trigonal CuTa2S4 (space group No. 156) | r2SCAN+rVV10 | shear modulus 40 GPa | Young's modulus 101 GPa
ε-Ti2N (space group No. 136) | PBEsol+DMFT at 600 K | magnetic ions' share of the states at the poorer edge of the gap by DMFT, taken as 0 if there is no gap or a wide band sets it 0.00 %